First-principles data

crystal	space group	system	theory	remark	result
Ni2Al3	I4/mmm	+2.4% uniaxial strain along [100], other dimensions held	r2SCAN	-	average nearest-neighbour interatomic distance 2.477 Å; minimum first-shell coordination distance d_min of Al 2.453 Å; first-shell Al bond distance (max.) 3.037 Å
NbWMoSe6	No. 156	keeping the NbWMoS6 lattice	r²SCAN+rVV10	-	average nearest-neighbour interatomic distance 2.513 Å; avg. NN distance at the Se site (3 neighbors) 2.514 Å
Rh4Ir2In2BC	No. 139	keeping the Rh4Ni2In2BC lattice	r2SCAN	-	average nearest-neighbour interatomic distance 2.151 Å; avg. NN distance at the Ir site (2 neighbors) 1.939 Å
BaBiF6	C2/m	on the lattice of CaBiF6	r²SCAN+D3(BJ)	-	average nearest-neighbour interatomic distance 2.149 Å; avg. NN distance at the Ba site (6 neighbors) 2.565 Å
Nb2MoO8	No. 35	-3.6% [010] uniaxial strain, lateral dimensions fixed	HSE06	doubtful: two programs disagree under PBEsol	average nearest-neighbour interatomic distance 1.812 Å; minimum first-shell coordination distance d_min of Nb 1.768 Å; first-shell Nb bond distance (max.) 2.185 Å
ordered VPdGe0.5Si0.5	No. 26	keeping the Ta2Pd2GeSi lattice	r2SCAN	-	average nearest-neighbour interatomic distance 2.488 Å; avg. NN distance at the V site (13 neighbors) 2.919 Å
Heusler MnCo2Si	-	(001) biaxial strain, ε∥ = +2.4%, ε⊥ = 0	PBEsol	-	average nearest-neighbour interatomic distance 2.445 Å; minimum first-shell coordination distance d_min of Si 2.445 Å; first-shell Si bond distance (max.) 2.445 Å
In4Al3Sb7	R3m	+3% biaxial strain in the (0001) plane, other dimensions held	HSE06	-	average nearest-neighbour interatomic distance 2.783 Å; minimum first-shell coordination distance d_min of In 2.852 Å; first-shell In bond distance (max.) 2.868 Å
InTe	C2/m	-	r²SCAN+D3(BJ)	-	average nearest-neighbour interatomic distance 2.812 Å; cell parameter a 18.40 Å; unit-cell edge length b 4.323 Å; lattice parameter c 11.00 Å; conventional unit cell angle β 101.8 °; avg. NN distance at the In site (4 neighbors) 2.837 Å
Ag2ZnSiSe2Te2	No. 5	keeping the Ag2CdSiSe2Te2 lattice	HSE06	-	average nearest-neighbour interatomic distance 2.512 Å; avg. NN distance at the Zn site (4 neighbors) 2.686 Å
GeSn2S3Se3	No. 146	keeping the HfSn2S3Se3 lattice	r²SCAN+rVV10	-	average nearest-neighbour interatomic distance 2.546 Å; avg. NN distance at the Ge site (6 neighbors) 2.530 Å
TiIr3SiGe	No. 187	keeping the TiNi3SiGe lattice	r2SCAN	-	average nearest-neighbour interatomic distance 2.430 Å; average first-shell bond length around the Ir site 2.648 Å